HSE06 predicts that Sn substituting for Ge in GeO2 in Ima2 (8.33% Sn) has a calculated max. energy gap near EF of 5.386 eV and a calculated energy of the lowest unoccupied state relative to the highest occupied state of 5.386 eV. In experiments on undoped GeO2 (rutile, P42/mnm), the band gap is 4.6 eV.
PBEsol gives the (10-10) surface of Sc2ZrO in P63/mmc (13.6 Å film) a specific surface energy of 1.7 J m-2.
r2SCAN+D3(BJ)+SOC predicts that a (0001) slab of SnPt3 in P6_3/mmc, hexagonal (4.6 Å film) has a specific surface energy of 1.6 J m-2.
r2SCAN predicts that Ru substituting for Co (site 2 of 4) in Rh3Co7 in P-6m2 (14.3% Ru) has an average DOS within approximately ±0.4 eV of the Fermi level of 0.904 states/eV per atom, a near-EF spin polarization of -34.78 %, a net spin magnetization integrated over the cell of 13.33 μB and a largest atomic spin magnetic moment of 2.039 μB.
r2SCAN+rVV10 predicts that a W(Mo) center (site 1 of 2) in Mo2NbTa4C7 in Cm, monoclinic (1 in 6) has a ΔE_sub of 0.2 eV.
N12 gives the (001) surface of CaZnP in C2/m (12.5 Å film) a specific surface energy of 0.4 J m-2.
HSE06 gives a C(Si) center in wurtzite-stannite ZnCu2SiSe4 (1 in 4) a calculated max. energy gap near EF of 1.428 eV and a calculated energy of the lowest unoccupied state relative to the highest occupied state of 1.428 eV. Measurements on undoped ZnCu2SiSe4 (orthorhombic, wurtzite-derived, Pmn21) find a band gap of 2.2 eV.
HSE06 predicts that a (100) slab of Rh2YB2C in I4/mmm, tetragonal (7.5 Å film) has a calculated VBM–CBM gap of 0.0 eV.
revTPSS predicts that wurtz-stannite CdLi2GeO4 has a calculated max. energy gap near EF of 2.532 eV and a calculated energy of the lowest unoccupied state relative to the highest occupied state of 2.532 eV.
PBEsol gives Pb2Cd2Sn4Te7S in Cm a formation energy referenced to the Imma phases of PbCdSn2Te4 and PbCdSn2S4 of 15.09 meV per atom.
r2SCAN gives a (100) slab of Cu2AuSiS4 in I-42m, tetragonal (13.4 Å film) an average DOS within approximately ±0.2 eV of the Fermi level of 0.615 states/eV per atom.
r2SCAN predicts that a S(Te) center (site 1 of 2) in ordered BeSe0.25Te0.75 in P-4m2, tetragonal (1 in 24) has an a-axis length of 3.902 Å, a c lattice constant of 11.01 Å, an avg. dopant–NN distance (4 neighbors) of 2.178 Å and a relative change in mean atomic volume of -1.314 %.